KNa2TlBr3Cl (#6) by PET-OMat-S+D3(BJ) (machine-learned potential) => transverse sound velocity v_t of the polycrystalline aggregate 1.597 km/s, Debye temperature from elastic wave velocities 171.5 K
indium(III) arsenate (InAsO4) (#63) by r²SCAN => transverse sound velocity v_t of the polycrystalline aggregate 2.874 km/s, Debye temperature from elastic wave velocities 403.5 K
SrCaN2H (#2) by PET-OMat-S (machine-learned potential) => transverse sound velocity v_t of the polycrystalline aggregate 2.762 km/s, Debye temperature from elastic wave velocities 359.3 K
TiNb3Si8 (#8) by MACE-MPA-0 (machine-learned potential) => transverse sound velocity v_t of the polycrystalline aggregate 3.842 km/s, Debye temperature from elastic wave velocities 520.9 K
SnTiO3 (#11) by r²SCAN => transverse sound velocity v_t of the polycrystalline aggregate 2.462 km/s, Debye temperature from elastic wave velocities 333.0 K
AuCd-type NbPt by r²SCAN => transverse sound velocity v_t of the polycrystalline aggregate 2.725 km/s, Debye temperature from elastic wave velocities 358.3 K
ordered LiGaSe0.5Te1.5 (#5) by r²SCAN => transverse sound velocity v_t of the polycrystalline aggregate 1.868 km/s, Debye temperature from elastic wave velocities 203.7 K
Cs2RbK3TeS2Se3 (P1) by PET-MAD-S 1.6 (machine-learned potential) => transverse sound velocity v_t of the polycrystalline aggregate 1.565 km/s, Debye temperature from elastic wave velocities 153.0 K
Mg3Hf3Ir3InGa2 (Imm2) by GGA-PBEsol => transverse sound velocity v_t of the polycrystalline aggregate 2.096 km/s, Debye temperature from elastic wave velocities 275.6 K
Fe3Ti2Si (P-3m1) by PET-OMAD-S (machine-learned potential) => transverse sound velocity v_t of the polycrystalline aggregate 4.126 km/s, Debye temperature from elastic wave velocities 604.0 K
MoPt (#51) by r²SCAN => transverse sound velocity v_t of the polycrystalline aggregate 3.061 km/s, Debye temperature from elastic wave velocities 410.5 K
CrNbC2 (Pmm2) by HSE => transverse sound velocity v_t of the polycrystalline aggregate 4.006 km/s, Debye temperature from elastic wave velocities 627.9 K